| Compound | Symmetry | Case | Theory | Remark | Change in work of separation per Os solute atom vs. the undoped crystal, without surface relaxation [eV] | Maximum traction under rigid separation [GPa] | Relative change in peak traction with respect to the pure crystal [%] |
|---|---|---|---|---|---|---|---|
| Ir | Fm-3m | decohesion at a (111) layer of osmium atoms substituting for iridium, Os coverage 3.91 atoms nm⁻² or 1 per 4 primitive 1×1 cells, no net cell charge, cleavage through a 2.22 Å interlayer gap | DFT-r2SCAN | not checked against measurements | 0.36 | 44.4 | 4.5 |